Calculated properties

N6 Sr7 Ti1 [Pbcn, No. 60] | hybrid DFT (HSE06) | computed band gap 2.41 eV